Calculated properties

CH3C(O)CHC(CH2)O adsorbed on the Ni/Si termination of NiSi(111) was studied in optB88-vdW//rev-vdW-DF2 (remark: the same calculation in rev-vdW-DF2 missed its lab check), where its formation energy referenced to gas-phase CH4, H2O and H2 equals 3.27 eV. Within transition-state theory on optB88-vdW//r²SCAN+rVV10 (no better than guessing on published processes), the initial uptake of bis(tert-butylimido)bis(dimethylamido)molybdenum after the inhibitor aniline (100 Pa; a layer with a one-molecule gap in each cell wherever it stays) on bare Mo(110) versus amorphous Si3N4 with 4.3 NH2 and 4.3 NH per nm² (precursor at 10 Pa) (remark: r2SCAN+rVV10 missed its lab check on sticking probabilities; first steps on ideal surfaces, not a film's selectivity; one patch of a glass that a learned potential made; the limits are for a further step that takes 1 s or no time; the slab has a lower form; this approach missed its lab check on selectivity; uptake on Mo(110) is rough) is found to have a lower bound on log10 of the ratio of uptake rates, Mo(110) to Si3N4, at 250 °C of -1.0, a lower bound on log10 of the ratio of uptake rates, Mo(110) to Si3N4, at 350 °C of -3.2, a log10(uptake rate on Mo(110) / uptake rate on Si3N4) at 250 °C, upper limit of 3.4 and a log10(uptake rate on Mo(110) / uptake rate on Si3N4) at 350 °C, upper limit of 2.7. the gas-phase ion-pair formation e⁻ + PMe3 → PMe2⁺ + CH3⁻ + e⁻ was studied in CCSD(T)//ωB97X-D3(BJ) (remark: not checked against measurements), where its 0 K thermochemical threshold energy equals 11.00 eV. Within rev-vdW-DF2, solid B3N3H3Br3 (SMILES BrB1NB(Br)NB(Br)N1) (molecular crystal, space group Pnma, 4 formula units per primitive cell) is found to have a density ρ of 2.689 g/cm3, a shortest cell axis length of 4.039 Å, a second-largest lattice constant of 13.800 Å, a longest cell axis length of 14.058 Å and a lowest optical phonon frequency ω_opt(Γ) of 13 cm⁻¹.